DFT results

Calculations on NbSn2AlO6 (R3, #146) with r2SCAN yield a computed band gap of 2.00 eV.
With r2SCAN+D4, we obtain for orthorhombic germanium selenide a density of 5.25 g/cm³ and an energy above competing phases of 18 meV/atom. As measured, GeSe (Pnma) has a density of 5.52 g/cm³ (orthorhombic).
Calculations on Fe2CrTi2O8 (Pc) with Meep, on r2SCAN+U with the gap of HSE06 yield a wire-grid extinction ratio at 193 nm of 37.0 dB and a wire-grid transmittance at 193 nm of 27 %.
With r2SCAN, we obtain for Ru3ScY4 (P4/mmm, #123) a highest vibration at Γ, without the longitudinal shift of 217 cm⁻¹ and a lowest optical vibration of -39 cm⁻¹.